* SrHo2S4 in Pnma, at 600 K: r²SCAN wavenumber below which modes carry 50% of the heat in a polycrystal with 100 nm grains 49 1/cm, wavenumber below which modes carry 90% of the heat in a polycrystal with 100 nm grains 114 1/cm
* Ga3N3OZn in P1, free holes: r2SCAN with spin–orbit coupling maximum power factor divided by relaxation time at room temperature with a Seebeck coefficient magnitude of at least 100 μV/K 11 ×10¹⁰ W/(m K² s)
* LaAl4 in I4/mmm: r²SCAN F_vib(50 K) 38 meV atom⁻¹, F_vib(100 K) 35 meV atom⁻¹, F_vib(200 K) 19 meV atom⁻¹, F_vib(298 K) -7 meV atom⁻¹, F_vib(600 K) -129 meV atom⁻¹, F_vib(1000 K) -350 meV atom⁻¹
* CoN2OSr3 in P4/mmm: r²SCAN first moment of the normalized strontium partial phonon density of states 136 1/cm, first moment of the normalized cobalt partial phonon density of states 204 1/cm, first moment of the normalized oxygen partial phonon density of states 273 1/cm, first moment of the normalized nitrogen partial phonon density of states 413 1/cm